Computed values

## hydroxylated α-Al2O3(0001), with 15.3 bridging OH per nm², band of the C-C stretch of CH bonded to two C and Ru (mixed with the bend of CH bonded to two C and Ru; C-C stretch of CH2 bonded to two C; the higher in wavenumber of 2 such; one mode per cell) at the reacting site after the step O-H* + Ru(EtCp)2 → O-Ru(EtCp)* + EtCpH, 1.4 nm² cell
rev-vdW-DF2 results
remark: the product may have lower forms
average bond length for the stretching mode: 1.445 Å